{"compound": "RbBaBO3", "space_group": "C2/m, #12", "method": "PBEsol", "lowest optical phonon at the zone centre (negative if imaginary) [cm⁻¹]": -78.13, "mean electronic relative permittivity": 3.269, "long-wavelength refractive index (mean over directions)": 1.808}
{"compound": "BeCdHgTe3", "space_group": "Cm, #8", "method": "PBEsol+D3", "hole mass (harmonic mean over directions) [m_e]": 0.142}
{"compound": "BaSnN2", "space_group": "I-42d, #122", "method": "r²SCAN", "mean electron mass [m_e]": 0.32}
{"compound": "Al7P3As3Sb", "space_group": "R3m, #160", "method": "r²SCAN", "energy of formation [eV/atom]": -0.59}
{"compound": "SrCu2O3", "space_group": "Pmmn, #59", "system": "-1% uniaxial strain along [001]", "method": "r²SCAN", "remark": "doubtful: the result may have an error that comes from the set-up or the analysis", "lowest optical phonon at the zone centre (negative if imaginary) [cm⁻¹]": 125.0}
{"compound": "InAl2As2Sb", "space_group": "Cm, #8", "method": "r2SCAN+SOC", "volume [Å³/atom]": 26.7}
{"compound": "CaIrSn", "space_group": "P4/nmm, #129", "system": "at 1.5 GPa", "method": "r²SCAN", "lowest optical phonon at the zone centre (negative if imaginary) [cm⁻¹]": 89.11}
{"compound": "ZrRuSe", "space_group": "F-43m, #216", "system": "on the lattice of ZrRuTe", "method": "LDA", "density of states within about 0.2 eV of the Fermi level [states/eV per atom]": 0.297, "mean Fermi velocity [10⁵ m/s]": 2.512}
{"compound": "LiVCoAl", "space_group": "F-43m", "system": "+1.2% biaxial strain in the (001) plane", "method": "vdW-DF-cx", "volume [Å³/atom]": 11.9}
{"compound": "SrNiP", "space_group": "P-6m2, #187", "system": "on the lattice of SrPtP", "method": "HSE06", "remark": "doubtful", "net moment [μB/atom]": 0.05}
{"compound": "Nb3V2Cr", "space_group": "Cmmm, #65", "system": "+3.6% biaxial strain in the (001) plane, other dimensions held", "method": "PET-MAD-S 1.6 (machine-learned potential)", "lowest optical phonon at the zone centre (negative if imaginary) [cm⁻¹]": 119.7}
{"compound": "InPbO3", "space_group": "P-31m, #162", "method": "PBEsol", "remark": "without LO-TO splitting", "top optical phonon [cm-1]": 605}